Computed values

crystal; symmetry; case; functional; remark; result
Ga₂Y₃Zn; I4/mmm, no. 139; I4/mmm ordering, 56% unlike pairs; MS-B86bl; doubtful: it includes the strain energy of another functional's geometry; energy relative to the P4/mmm order -4.337 meV/atom
Ti4MnAg3; P4/mmm; -; MACE-MPA-0 (machine-learned potential); without LO-TO splitting; highest zone-center phonon 229 cm-1